Crystal; System; Method; Remark; ΔEa,app (covered − clean), with gas-phase reference states [eV]
reaction MoCp(CO)2(NO)* → MoCp(CO)2* + NO* on Mo(321) precovered with 6.6 CO per nm²; 1.67 nm² surface supercell; r2SCAN+rVV10//rev-vdW-DF2; "the same calculation in rev-vdW-DF2 missed its lab check on clean surfaces' barriers; the saddle has no imaginary mode on a rigid slab; the layer rearranges into a higher form than its reference, and a lower one may exist; the clean surface's value is doubtful"; 1.88
dissociation of adsorbed CH3CHCH2 into adsorbed CH2CHCH2 and H on CO-precovered Ir(211) (7.3 CO per nm²); 1.09 nm² surface supercell; RPBE//rev-vdW-DF2; "the layer has a lower arrangement that the search missed; the barrier may be too high, as the path starts above the reactants' lowest state; the layer rearranges into a higher form than its reference, and a lower one may exist"; 1.37
the reaction Ru(EtCp)(dmpd)* → Ru(EtCp)* + dmpd* on Ru(10-15) precovered with 5.9 O per nm²; 1.69 nm² cell, dmpd: 2,4-dimethylpentadienyl; RPBE//rev-vdW-DF2; "the barrier may be far too high, as the path may not begin at the reactant's lowest pose; the layer rearranges into a higher form than its reference, and a lower one may exist; the search may have missed a lower arrangement of the layer; the clean surface was searched harder than the layer"; 1.83